First-principles data

Within PBEsol, Zn2Sr2OSe2F2 (I4/mmm, #139) is found to have an average volume per atom of 17 Å³/atom.
TaNiCuAl (F-43m) was studied in SCAN, where its average volume per atom equals 13 Å³/atom.
Within r2SCAN, NbTaSr2F14 (Pm, #6) is found to have an E_form of -3.8 eV per atom.
HgCd2MgSe4 (I-42m, #121) (+1.2% biaxial strain in the (001) plane) was studied in PBEsol (remark: without LO-TO splitting), where its highest optical phonon frequency at Γ equals 272 1/cm.
Within PBEsol, YSr2Ba (P4/mmm, #123) (remark: without LO-TO splitting) is found to have a highest optical phonon frequency at Γ of 118 1/cm.
CaGaAlS4 (P4/nbm) was studied in PET-MAD-S 1.6 (machine-learned potential), where its C44 equals 23.17 GPa, its VRH Poisson's ratio equals 0.258, its longitudinal acoustic velocity (polycrystalline average) equals 5.105 km/s, its transverse elastic wave velocity in the polycrystal equals 2.915 km/s and its Debye temperature (elastic) equals 343.1 K.
Al2Nb3 (P4/mbm, #127) was studied in HISS (remark: without LO-TO splitting), where its highest optical phonon frequency at Γ equals 492 1/cm.
Within HSE06+D3(BJ), Sn4S7Te (Pm, #6) is found to have a me* of 0.44 mₑ.
Al2Hg2Sr (I4/mmm, #139) was studied in HSE12s, where its B0 equals 57 GPa.
CsZn4P2As (P4/mmm) was studied in r2SCAN+D3(BJ), where its E_form equals -0.4 eV per atom.
IrTi2Si5 (C222, #21) was studied in HSE06 (remark: doubtful: it includes the strain energy of another functional's geometry), where its E_form equals -0.5 eV per atom.
Within HSE06, InPdPt (C2/m, #12) is found to have a N(E) within ~0.2 eV of EF of 0.242 states/eV per atom.